* monoclinic C4H10Cl2N6O4Zn (space group P21/c, no. 14), at 2 GPa: r2SCAN lowest optical phonon at the zone centre (negative if imaginary) 44.90 cm⁻¹, mean electronic relative permittivity 2.825, long-wavelength refractive index (mean over directions) 1.681
* Ag2CuAlSe4 (space group I-4): PET-MAD-S 1.6 (machine-learned potential) lowest optical phonon at the zone centre (negative if imaginary) 38.61 cm⁻¹
* monoclinic InS2Sb (space group P2/m, no. 10): PET-MAD-S 1.6 (machine-learned potential) lowest optical phonon at the zone centre (negative if imaginary) 23.50 cm⁻¹
* orthorhombic BaHfSe3 (space group Amm2, no. 38): PBEsol lowest optical phonon at the zone centre (negative if imaginary) 13.93 cm⁻¹, onset of strong absorption (10 per μm) 1.374 eV, reflectance at 589 nm 37.70 %, refractive index at 589 nm 3.723, extinction coefficient at 589 nm 1.262, refractive index at 193 nm 2.036
* monoclinic C4TaTi2W (space group C2/m, no. 12): PBEsol lowest optical phonon at the zone centre (negative if imaginary) 132.6 cm⁻¹
* AlTa2W8 (space group C2/m): PBEsol lowest optical phonon at the zone centre (negative if imaginary) 88.84 cm⁻¹
* Ca2PtNi3 (space group R-3m): MACE-MPA-0 (machine-learned potential) lowest optical phonon at the zone centre (negative if imaginary) 102.0 cm⁻¹
* cubic AlFeMnMo (space group F-43m, no. 216): PBEsol lowest optical phonon at the zone centre (negative if imaginary) 194.9 cm⁻¹
* orthorhombic Ga2HfRu (space group Cmcm, no. 63): PBEsol lowest optical phonon at the zone centre (negative if imaginary) -50.97 cm⁻¹
* tetragonal NbZn2 (space group I4/mmm, no. 139): LDA lowest optical phonon at the zone centre (negative if imaginary) 168.1 cm⁻¹
* trigonal Ge4Ni4Pt3Ru (space group P3m1, no. 156): PET-OMat-S (machine-learned potential) (remark: doubtful: it relaxed to a cell whose proportions differ from the given one's by over 8%) lowest optical phonon at the zone centre (negative if imaginary) 37.21 cm⁻¹
* triclinic C6H2B2Cl2O4 (space group P-1, no. 2): r2SCAN+D3(BJ) lowest optical phonon at the zone centre (negative if imaginary) 50.61 cm⁻¹
* orthorhombic LiNOZr (space group Pmmn, no. 59): PBEsol lowest optical phonon at the zone centre (negative if imaginary) 124.8 cm⁻¹
* tetragonal Cd4Sb2Se (space group I4/mmm, no. 139): PET-OMAD-S (machine-learned potential) lowest optical phonon at the zone centre (negative if imaginary) -55.37 cm⁻¹
* ScY2GaN4 (space group Cmmm): SevenNet-l3i5 (machine-learned potential) lowest optical phonon at the zone centre (negative if imaginary) -113.2 cm⁻¹
* monoclinic C2F2O4Xe (space group C2/m, no. 12): HSE06+D3(BJ) lowest optical phonon at the zone centre (negative if imaginary) 55.18 cm⁻¹
* orthorhombic AsNb6P3Sc2 (space group Amm2, no. 38): PET-OMAD-S (machine-learned potential) lowest optical phonon at the zone centre (negative if imaginary) 48.06 cm⁻¹
* tetragonal CuTaW6 (space group P4/mmm, no. 123): HSE06 lowest optical phonon at the zone centre (negative if imaginary) 99.66 cm⁻¹
* NbB4 (space group Immm): PBEsol lowest optical phonon at the zone centre (negative if imaginary) 331.3 cm⁻¹
* orthorhombic sodium tellurate(VI) (space group Cmcm, no. 63): PBEsol (remark: doubtful) lowest optical phonon at the zone centre (negative if imaginary) -39.77 cm⁻¹
* rhombohedral CdO4U (space group R-3m, no. 166): r2SCAN lowest optical phonon at the zone centre (negative if imaginary) 94.24 cm⁻¹, mean electronic relative permittivity 6.385, long-wavelength refractive index (mean over directions) 2.527, birefringence (extraordinary less ordinary index) -0.207
* tetragonal yttrium orthotantalate (space group P-4m2, no. 115), at 5 GPa: r2SCAN lowest optical phonon at the zone centre (negative if imaginary) -165.8 cm⁻¹
* monoclinic AsSc3Se5Y3 (space group Cm, no. 8): PET-MAD-S 1.6 (machine-learned potential) lowest optical phonon at the zone centre (negative if imaginary) 72.92 cm⁻¹
* triclinic C12H4I4O2S4 (space group P-1, no. 2), at 2 GPa: r2SCAN+rVV10 lowest optical phonon at the zone centre (negative if imaginary) 45.84 cm⁻¹
* tetragonal Al4CoNiW2 (space group P4/mmm, no. 123): MACE-MPA-0 (machine-learned potential) lowest optical phonon at the zone centre (negative if imaginary) 36.51 cm⁻¹
* orthorhombic CoFe5Pt4 (space group Cmmm, no. 65): SevenNet-l3i5 (machine-learned potential) lowest optical phonon at the zone centre (negative if imaginary) -35.38 cm⁻¹
* trigonal O30W6Zr7 (space group P3, no. 143): PBEsol lowest optical phonon at the zone centre (negative if imaginary) 47.13 cm⁻¹
* cubic F3GaNb (space group Pm-3m, no. 221): PET-MAD-S 1.6 (machine-learned potential) lowest optical phonon at the zone centre (negative if imaginary) -57.28 cm⁻¹
* tetragonal GeMo2Ni2Si3 (space group P4mm, no. 99): PET-OMat-S (machine-learned potential) lowest optical phonon at the zone centre (negative if imaginary) 43.17 cm⁻¹
* hexagonal AuB4Hf (space group P6/mmm, no. 191): MACE-MPA-0 (machine-learned potential) lowest optical phonon at the zone centre (negative if imaginary) -103.8 cm⁻¹
* cubic Bi2CdGa (space group Fm-3m, no. 225): SevenNet-l3i5 (machine-learned potential) lowest optical phonon at the zone centre (negative if imaginary) -25.27 cm⁻¹
* rhombohedral BaGa2In2O7 (space group R32, no. 155): SevenNet-l3i5 (machine-learned potential) lowest optical phonon at the zone centre (negative if imaginary) -78.26 cm⁻¹